With DFT-r2SCAN, we obtain for ZrMnAl2 [Cmcm] an ε2 at 0.5 eV excluding the intraband (Drude) term of 27, an ε2 at 0.75 eV excluding the intraband (Drude) term of 26, an ε2 at 1 eV excluding the intraband (Drude) term of 30, an ε2 at 1.25 eV excluding the intraband (Drude) term of 32, an ε2 at 1.5 eV excluding the intraband (Drude) term of 30 and an ε2 at 2 eV excluding the intraband (Drude) term of 23.
With DFT-r2SCAN, we obtain for Rh7SnBi2Te2 [C2/m, monoclinic] an ε2 at 0.5 eV excluding the intraband (Drude) term of 54, an ε2 at 0.75 eV excluding the intraband (Drude) term of 46, an ε2 at 1 eV excluding the intraband (Drude) term of 39, an ε2 at 1.25 eV excluding the intraband (Drude) term of 33, an ε2 at 1.5 eV excluding the intraband (Drude) term of 35 and an ε2 at 2 eV excluding the intraband (Drude) term of 26.
Calculations on Mg5Ag [Cm, monoclinic] with DFT-r2SCAN yield an ε2 at 3 eV excluding the intraband (Drude) term of 3.0 and an ε2 at 5 eV excluding the intraband (Drude) term of 0.74.
Calculations on YSb2 [C2/m, monoclinic] with r2SCAN+rVV10 yield an ε2 at 3 eV excluding the intraband (Drude) term of 16 and an ε2 at 5 eV excluding the intraband (Drude) term of 9.5.